Q: What does DFT (r2SCAN) give for substitutional Cl on Al sites at the NiAl(110)/3C-SiC(111) interface (Si-terminated SiC) (1.16 nm² of interface per solute atom, surface cell ratio 10:14, relative rotation 10.9°, residual SiC strain 1.4% / -0.6%) (remark: this method missed its lab check; an idealized interface, with no sites tried inside the SiC)?
A: The change in ideal work of separation per segregant atom, Rice-Wang thermodynamic model, segregant on the NiAl fracture surface (negative if embrittling) is -1.28 eV and the solute effect on work of separation, ΔW_sep per unit area, solute on the NiAl cleavage surface is -0.18 J/m2.

Q: What does DFT (r2SCAN) give for S substituting for Co at the coincidence interface of B20 CoSi(001) with Ru(0001) (area per solute 0.96 nm², surface cell ratio 5:15, relative rotation 11.6°, residual Ru strain 2.5% / -1.4%) (remark: this method missed its lab check; an idealized interface, with no sites tried inside the Ru; the host has moments that may be an artifact; the interface was relaxed in a higher electronic state; the conductor would break within itself first)?
A: The change in ideal work of separation per segregant atom, Rice-Wang thermodynamic model, segregant on the CoSi fracture surface (negative if embrittling) is -1.82 eV and the solute effect on work of separation, ΔW_sep per unit area, solute on the CoSi cleavage surface is -0.30 J/m2.

Task: estimate the DFT (r2SCAN) result for Zr-for-Al substitution at the Σ5 (210)[001] symmetric tilt grain boundary in NiAl of CsCl type (areal solute density 1/0.73 nm⁻²) (remark: not checked against measurements; the host has moments that may be an artifact).
Answer: ΔW_sep per solute atom (Rice-Wang), solute at the most stable site of either fracture surface, negative for embrittlement 0.39 eV, change in the Griffith work of interfacial separation due to the solute (most stable site on either fracture surface) 0.09 J/m2 and segregation energy at the free surface for the solute in its preferred site on either fracture surface, zero at a substitutional site in bulk NiAl (negative = segregates) -1.08 eV

Task: estimate the RPBE result for Zn on the Ni site at the (110) twin boundary in MnP-type NiSi (areal solute density 1/0.68 nm⁻²) (remark: not checked against measurements; the fracture surfaces are metastable).
Answer: ΔW_sep per solute atom (Rice-Wang), solute at the most stable site of either fracture surface, negative for embrittlement -1.21 eV

Q: What does RPBE give for Sb substituting for Si at the coincidence interface of tetragonal MoSi2(110) with Si-terminated 3C-SiC(111) (0.71 nm² of interface per solute atom, surface cell ratio 4:9, relative rotation 0.1°, residual SiC strain -2% / -2.3%) (remark: the same calculation in r2SCAN missed its lab check; an idealized interface, with no sites tried inside the SiC; includes a transfer of charge that parted faces wouldn't have)?
A: The change in ideal work of separation per segregant atom, Rice-Wang thermodynamic model, segregant on the SiC fracture surface (negative if embrittling) is -2.71 eV.

Q: What does RPBE give for S occupying Al sites at the coincidence-lattice interface of NiAl(110) against Ta-terminated TaN(0001) (WC structure) (1.51 nm² of interface per solute atom, surface cell ratio 13:20, relative rotation 16.1°, residual TaN strain 1.5% / -0.6%) (remark: the same calculation in r2SCAN missed its lab check; an idealized interface, with no sites tried inside the TaN; the conductor would break within itself first)?
A: The change in ideal work of separation per segregant atom, Rice-Wang thermodynamic model, segregant on the NiAl fracture surface (negative if embrittling) is -0.31 eV.

Q: What does DFT (PBEsol) give for Co_Ru at the Σ3 (111)[1-10] STGB in CsCl-type RuAl (areal solute density 1/0.62 nm⁻²) (remark: not checked against measurements; the fracture surfaces are metastable)?
A: The ΔW_sep per solute atom (Rice-Wang), solute at the most stable site of either fracture surface, negative for embrittlement is -0.45 eV.

Task: estimate the DFT (PBEsol) result for P at the Rh/TiN coincidence phase boundary with (111) planes facing each other and Ti-terminated TiN (1.00 nm² of interface per solute atom, surface cell ratio 16:13, relative rotation 13.9°, residual TiN strain -0.4% / -0.4%) (remark: the same calculation in r2SCAN missed its lab check; an idealized interface, with no sites tried inside the TiN; the conductor would break within itself first).
Answer: Rice-Wang embrittlement energy per solute atom, signed negative for embrittlers and positive for cohesion enhancers, solute ending up on the Rh fracture surface -1.05 eV

Task: estimate the RPBE result for B substituting for Si at the coincidence interface of C54 TiSi2(001) with Ti-terminated TiN(111) (one solute atom per 1.38 nm², matched at 7:19 surface cells, rotated by 4.2°, TiN strained by -3.1% and -3.6%, with a the shortest axis and c the longest) (remark: the same calculation in r2SCAN missed its lab check; an idealized interface, with no sites tried inside the TiN; the host has moments that may be an artifact; the interface was relaxed in a higher electronic state; the conductor would break within itself first).
Answer: change in ideal work of separation per segregant atom, Rice-Wang thermodynamic model, segregant on the TiSi2 fracture surface (negative if embrittling) -0.73 eV

Task: estimate the DFT (PBEsol) result for Al at the Σ7 (21-30)[0001] symmetric tilt grain boundary in hcp Ru (one solute atom per 0.61 nm²) (remark: only its sign in r2SCAN was checked against measurements; the host has moments that may be an artifact).
Answer: ΔW_sep per solute atom (Rice-Wang), solute at the most stable site of either fracture surface, negative for embrittlement -0.85 eV

Q: What does RPBE give for sigma-9 (221)[1-10] symmetric tilt grain boundary in bcc Mo containing Ag (areal solute density 1/0.89 nm⁻²) (remark: only its sign in r2SCAN was checked against measurements)?
A: The ΔW_sep per solute atom (Rice-Wang), solute at the most stable site of either fracture surface, negative for embrittlement is -1.54 eV.

Task: estimate the RPBE result for O at the coincidence interface of Ru(0001) with N-terminated TiN(111) (one solute atom per 1.01 nm², matched at 16:13 surface cells, rotated by 13.9°, TiN strained by 0.3% and 0.3%) (remark: the same calculation in r2SCAN missed its lab check; an idealized interface, with no sites tried inside the TiN).
Answer: change in ideal work of separation per segregant atom, Rice-Wang thermodynamic model, segregant on the TiN fracture surface (negative if embrittling) -0.49 eV